Calculated properties

r²SCAN gives a hexagonal diamond Si(10-11) slab (4.4-Å-thick slab passivated with hydrogen) an E_vac − E_VBM of 5.3 eV.